When RbGdO2 (space group R-3m) is calculated with r2SCAN, the net magnetic moment μ is 0.00 μB/atom. We ran r2SCAN+rVV10 on Ti6N (space group P-31m) and found that its net magnetic moment μ is 0.00 μB/atom. We ran r2SCAN on TaNiP2 (space group Pnma) and found that its net magnetic moment μ is 0.00 μB/atom. We ran r2SCAN on Hf4InN (space group P2/m) and found that its net magnetic moment μ is 0.00 μB/atom. We ran r2SCAN+rVV10 on Hg2SiS4 (space group I-42m) and found that its net magnetic moment μ is 0.00 μB/atom. We ran HSE06 on Ca6ScCr(BO3)6 (space group R-3) (remark: the magnetic order is undecided) and found that its net magnetic moment μ is 0.09 μB/atom. When CaLu2O4 (space group Cmcm) is calculated with r2SCAN, the net magnetic moment μ is 0.00 μB/atom. We ran r2SCAN+U on CeMn2Ge4O12 (space group P4/nbm) and found that its net magnetic moment μ is 0.00 μB/atom.